crystal; symmetry; case; functional; density of states within about 0.4 eV of the Fermi energy [states/eV per atom]
CuAl3; C2/m; Sn substituting for Al (next to 8 Al and 4 Cu), 1 in 27; RPBE; 0.340